Simulation summary

| Crystal | Space group | System | Functional | Result |
|---|---|---|---|---|
| CdSnSe₂ | P4mm | cell parameters taken from CdSnS₂ | rev-vdW-DF2 | DOS within ~0.2 eV of EF 0.333 states/eV per atom |
| trigonal barium disilicide | - | - | DFT (LDA) | DOS within ~0.2 eV of EF 0.342 states/eV per atom; average Fermi velocity 5.813 10⁵ m/s |
| BiNbSe₄ | P6̄m2 | - | PBE+D3(BJ) | DOS within ~0.2 eV of EF 0.846 states/eV per atom |
| Zr₂VC | P6₃/mmc | - | DFT (PBEsol) | DOS within ~0.2 eV of EF 0.989 states/eV per atom; spin polarization ratio near the Fermi energy 42.90 %; highest spin magnetic moment among all atomic sites 1.070 Bohr magnetons |